With PBE+D3(BJ), we obtain for WVS4 (P-6m2) (-1% biaxial strain in the (0001) plane) an atomic volume of 17 Å³/atom.
Calculations on WZrS4 (P2/m) (pressurized to 0.5 GPa) with DFT (LDA) yield a calculated electronic band gap of 0.0 eV.
Calculations on InGaAlSb3 (P3m1) with DFT (PBEsol) yield an atomic volume of 31 Å³/atom.
Calculations on HT-CoLiO2 with GW (G0W0 from PBE) yield a calculated electronic band gap of 2.1 eV.
Calculations on Zr2CaPbO6 (Cmmm) with DFT (PBEsol) yield a calculated direct gap E_g,dir of 2.957 eV.
With MACE-MPA-0+D3(BJ) (machine-learned potential), we obtain for PAsO4 (Pnma) (-2.4% (001) biaxial strain) a lowest zone-center optical phonon frequency (negative if imaginary) of -50.18 1/cm.
With DFT (PBE), we obtain for Bi4AlCdSr2 (I-4m2) (-1.5% (001) biaxial strain) a lattice parameter a of 4.727 Å, a lattice parameter c of 22.31 Å, a density of 7.665 g/cm3, an average nearest-neighbor distance of 3.211 Å, a minimum first-shell distance around Bi of 3.012 Å and a first-shell Bi bond distance (max.) of 3.494 Å.
With DFT (PBEsol), we obtain for AlBiSe3 (R-3c) a density of 6.797 g/cm3, an average nearest-neighbor distance of 2.594 Å, a lattice parameter a of 7.058 Å, a lattice parameter c of 16.07 Å and an average nearest-neighbor distance at the 3-coordinate Bi site of 2.872 Å.
Calculations on HfZr2O6 (C2) with revPBE yield a formation energy of -3.2 eV per atom.
With DFT (PBEsol), we obtain for 3C-GeC an atomic volume of 12 Å³/atom.
With DFT (LDA), we obtain for ordered Sn0.5Ge0.5 (P6_3mc) an atomic volume of 28 Å³/atom.
Calculations on Ta3Nb3CN2 (P3m1) (-2.25% biaxial strain in the (0001) plane, other dimensions held) with DFT (PBEsol) yield a calculated electronic band gap of 0.0 eV.